{"formula": "NZr2", "sg": "P42/mnm", "case": "at p = 4 GPa", "xc": "PET-MAD-S 1.6 (machine-learned potential)", "volume per atom [Å^3/atom]": 16}